Calculated properties

- SiClN(C(CH3)(NCH3))(CH3)/δ-Ni2Si(100) (Ni-terminated, cell axes b < a < c): rev-vdW-DF2 silicon–chlorine bond length in the adsorbate 2.13 Å